Q: What does MACE-MPA-0 (machine-learned potential) give for orthorhombic Fe2Pt3Ni3 in No. 47 (remark: without LO-TO splitting)?
A: The top zone-centre optical mode is 227 cm⁻¹.

Q: What does PET-OMAD-S (machine-learned potential) give for tetragonal Ti3Ta2Al11 in No. 99 (ε_[100] = +2.4%, uniaxial)?
A: The volume is 15.8 Å3/atom.